DFT results

Within DFT (r2SCAN), cubic Ti2MnFe [Pm-3m] (remark: doubtful) is found to have a net magnetic moment of 0.2 μB per atom.